{"formula": "SnBiSbTe4", "sg": "R3m, no. 160", "case": "atomically thin sheet, 2-layer slab", "xc": "r2SCAN+rVV10", "remark": "doubtful", "VBM depth below vacuum [eV]": 4.96}
{"formula": "ordered Ga0.5Al0.5As0.5Sb0.5", "sg": "R3m, no. 160", "case": "(11-20)-oriented surface, 6.3 Å thin film", "xc": "rSCAN", "VBM depth below vacuum [eV]": 5.17}
{"formula": "MgCdZnO3", "sg": "P3m1, no. 156", "case": "(11-20)-oriented surface, 6.6 Å thin film", "xc": "GGA-PBEsol", "VBM depth below vacuum [eV]": 5.72}
{"formula": "InGaN2", "case": "(010) film, about 12 Å thick (on the ordered crystal's own axes), with Sc for the outermost In", "xc": "rSCAN", "VBM depth below vacuum [eV]": 3.69}
{"formula": "hexagonal molybdenum(IV) telluride", "case": "atomically thin sheet, 3-layer slab", "xc": "DFT-LDA", "VBM depth below vacuum [eV]": 5.03, "experimental value": "MoTe2 (P63/mmc): ionisation energy 4.9 eV ((0001) face, photoemission)"}
{"formula": "4H-SnS2", "sg": "P63mc", "case": "sheet, 3 layers", "xc": "HSE", "VBM depth below vacuum [eV]": 7.33, "experimental value": "SnS2 (P-3m1): ionisation energy 6.44 eV (single crystal, 300 K, slight surface contamination, possible band bending, XPS)"}
{"formula": "ordered GaSe0.5S0.5", "sg": "P-3m1, no. 164", "case": "atomically thin sheet, 1L nanosheet", "xc": "GGA-PBE", "remark": "doubtful", "VBM depth below vacuum [eV]": 5.93}
{"formula": "CuPN2", "sg": "I-42d, no. 122", "case": "(110)-oriented surface, 6.2 Å thin film", "xc": "PBE+D3(BJ)", "VBM depth below vacuum [eV]": 5.57}
{"formula": "rock-salt PbSe", "sg": "Fm-3m", "case": "(110) surface, 17.4 Å film", "xc": "HSE06@PBE", "VBM depth below vacuum [eV]": 4.76}
{"formula": "SnGe2SeTe2", "sg": "P3m1", "case": "(11-20) surface, 8.5 Å film", "xc": "GGA-PBEsol", "VBM depth below vacuum [eV]": 4.82}
{"formula": "rock-salt rubidium bromide", "case": "(110)-oriented surface, 14.5 Å thin film", "xc": "GGA-PBE", "VBM depth below vacuum [eV]": 5.47}
{"formula": "Janus SnSSe", "sg": "P3m1, no. 156", "case": "atomically thin sheet, 3-layer slab", "xc": "RPBE+D3", "remark": "doubtful", "VBM depth below vacuum [eV]": 5.57}
{"formula": "AlN", "sg": "F-43m", "case": "(110) surface, 4.6 Å film", "xc": "GGA-PBE", "VBM depth below vacuum [eV]": 5.16, "experimental value": "AlN (P63mc): ionisation energy 9.5 eV (air-exposed epitaxial film, unchanged after sputter and anneal, synchrotron ARUPS)"}
{"formula": "rutile hafnium dioxide", "case": "(001)-oriented surface, 9.6 Å thin film", "xc": "HSE06@PBE", "VBM depth below vacuum [eV]": 7.27}
{"formula": "CdCl2-type CdBr2", "sg": "R-3m", "case": "sheet, 3 layers", "xc": "DFT-LDA", "VBM depth below vacuum [eV]": 7.21}
{"formula": "SbAsO4", "case": "nitrogen replacing oxygen (site 3 of 3) in a sheet, substitution level 1/16", "xc": "HSE06@PBE", "VBM depth below vacuum [eV]": 7.39}